Formula & Symmetry & System & Method & Remark & Result \\
\hline
In₃Se₂S & Cm, No. 8 & +3% biaxial strain in the (001) plane & PBE+D3(BJ) & - & energy relative to the unstrained structure 11.43 meV/atom; average in-plane stress (tensile positive) 2.068 GPa \\
Mg₂HfGeO₆ & R3, No. 146 & - & MACE-MPA-0 (machine-learned potential) & - & modulus of rigidity (Hill average) 82.88 GPa; Young's modulus (Voigt–Reuss–Hill average) 210.0 GPa; stiffness matrix element C11 276.1 GPa; stiffness matrix element C12 111.9 GPa; stiffness matrix element C13 81.22 GPa; stiffness matrix element C33 255.1 GPa \\
Hf2Si3C5 & R3m & - & PBEsol & doubtful: the gap is so narrow that the bands may be crossed or inverted & calculated E_gap 0.06 eV \\
CaPbHfTiO₆ & Pm, No. 6 & at 6 GPa & HSE06 & doubtful: the cells may differ in a second way, such as a distortion that only some of them made, so their differences needn't come from the stated change & calculated E_gap 3.59 eV \\